First-principles data

PBEsol at r2SCAN's lattice gives an interstitial lithium atom next to a silicon substitutional on hafnium in monoclinic HfO2 (charge -1, C1 symmetry) a mean separation of the defect's silicon atom from 2 neighbouring oxygen atoms of 1.720 Å and a mean separation of the defect's lithium atom from 2 neighbouring oxygen atoms of 1.939 Å.